Computed values

crystal  space group  case  theory  remark  result
Fr₂CuCl₅  P4/mmm  -  r2SCAN  -  softest optical mode frequency at q = 0 (negative if unstable) 38.70 cm^-1
ZrTiPd  P4/mmm  -  r2SCAN-L  -  average DOS within approximately ±0.2 eV of the Fermi level 0.744 states/eV per atom
ScAlSi  I4₁md  -  r2SCAN+SOC  -  volume 18.4 Å³/atom
Al₆AsN₅  P31m  -  LDA  -  mixing enthalpy with respect to P63mc AlN and P63mc AlAs 158.2 meV per atom
PtAgCu₂  Cmmm  -  PBEsol  -  volume 13.5 Å³/atom
ZrV₂GaN  Cmcm  -  LDA  -  average DOS within approximately ±0.4 eV of the Fermi level 0.767 states/eV per atom
Ta₄NbW₅  P4/mmm  -  MS1  -  volume 16.5 Å³/atom
Si₇Ge₉  P3m1  +2.4% [0001] uniaxial strain  r2SCAN  -  softest optical mode frequency at q = 0 (negative if unstable) 39.74 cm^-1
Sr₂AlO₃H  I4mm  biaxial ε_∥ = -3%, (110) plane  HSE06  -  computed minimum vertical band gap 6.027 eV
Sr3CaBr8  I4/mmm  +1.5% uniaxial strain along [001]  r2SCAN  -  softest optical mode frequency at q = 0 (negative if unstable) -25.95 cm^-1
ScY₂AlO₆  C2/m  -  SG4  -  volume 11.2 Å³/atom
MnAl₂  P4/mmm  -  PBEsol  -  volume 15.6 Å³/atom
Cd₂Hg₄TeS₃Se₂  P1  -  PBE0-1/3  -  computed energy gap 1.82 eV
BaAu₂SnSe₄  I222  -  r2SCAN  -  computed energy gap 1.03 eV
HfTiZnIn  P4mm  +2.4% biaxial strain in the (001) plane, other dimensions held  PBEsol  doubtful: differences from other cells or methods may come from unequal k-meshes, smearings or other settings; without LO-TO splitting  highest phonon wavenumber at q = 0 (without LO–TO splitting) 207 cm^-1
PdRuF₆  R3̄  -  r2SCAN  -  volume 13.0 Å³/atom
Pb₄SnTe₅  Immm  -  HSE06  -  a-axis length 4.586 Å; b-axis length 6.486 Å; cell length c 22.94 Å; density 7.717 g/cm³; nearest-neighbor distance averaged over all atoms 3.228 Å
BaSrCd4In2Ga2  Amm2  -  PET-OMat-S (machine-learned potential)  -  volume 27.2 Å³/atom
B2 PdAl  -  biaxial ε_∥ = +2.4%, (001) plane  r2SCAN+rVV10  -  average DOS within approximately ±0.2 eV of the Fermi level 0.307 states/eV per atom; mean magnitude of the group velocity on the Fermi surface 10.76 10⁵ m/s
Pb5SSe2Te2  I4mm  -  MACE-MPA-0 (machine-learned potential)  -  softest optical mode frequency at q = 0 (negative if unstable) -65.63 cm^-1
Pd5SnGe  P4/mmm  -  LDA  -  computed energy gap 0.00 eV
Zr₂NbMo₅  C2/m  -  optB86b-vdW  -  computed energy gap 0.00 eV
Zr₂Zn  C2/m  -  MS-PBEl  doubtful: it includes the strain energy of another functional's geometry  formation energy -0.20 eV per atom
Li2Ta2SeS3  P3m1  -0.75% uniaxial strain along [1-100]  r2SCAN  -  strain energy E_s 0.541 meV per atom; uniaxial stress (+ tensile, − compressive) -1.437 GPa
Cs2PdSe2  Immm  -  GW (G0W0@r2SCAN)  -  computed energy gap 2.14 eV
NbIrSi  F4̄3m  keeping the NbIrGe lattice  PBEsol  -  computed minimum vertical band gap 0.961 eV
KNaC₂  Pmmn  -  LDA  -  volume 18.2 Å³/atom
ZrRhPtAu  Pmmm  -  PET-OMAD-S (machine-learned potential)  -  softest optical mode frequency at q = 0 (negative if unstable) 104.3 cm^-1
Ti₃MoCuNi  I4/mmm  biaxial ε_∥ = +2%, (110) plane  r2SCAN+rVV10  -  volume 14.6 Å³/atom
In₂Sc₃P₂N₃  C2/m  -  r2SCAN+D3(BJ)  -  average DOS within approximately ±0.4 eV of the Fermi level 0.158 states/eV per atom
NbS₂  R3̄m  -  rVV10  -  volume 20.4 Å³/atom
In2Ga2S2TeSe  Pm  -  PBEsol  -  longitudinal wave velocity of the polycrystalline aggregate 3.229 km s⁻¹; shear sound speed (polycrystalline) 1.949 km s⁻¹; θ_D from the mean sound velocity 221.5 K